Crystal, Space group, System, Functional, Remark, Result
baddeleyite-type HfO2, -, "Mg-Sc pair (MgHf–ScHf), charge 0, spin 1/2, about C1 symmetry, nucleus: Hf with 7 O at 2.03 to 2.30 Å, 2.3 Å from the atom with the most spin", hybrid DFT (HSE06), -, site spin magnetisation (Voronoi-cell integration) -0.001 electrons; atomic d spin population ρd (PAW sphere) -0.001 electrons
4H-SiC, "P6_3mc, #186", "Mo interstitial (Mo_i), 4H polytype, charge +3, spin 3/2, about C3v symmetry, nucleus: Si with 4 C at 1.76 to 2.06 Å and 1 Mo at 2.27 Å, 2.27 Å from the atom with the most spin, mean of 3 alike", r²SCAN on HSE06 geometries, the ground state is unsure, site spin magnetisation (Voronoi-cell integration) 0.055 electrons